Simulation summary

Q: What does LDA give for VSnO4 in Pnc2?
A: The maximum local spin moment is 0.935 μ_B.

Task: estimate the PBEsol result for rhombohedral PtCo<sub>3</sub>SnS<sub>2</sub> in #166.
Answer: maximum local spin moment 0.771 μ_B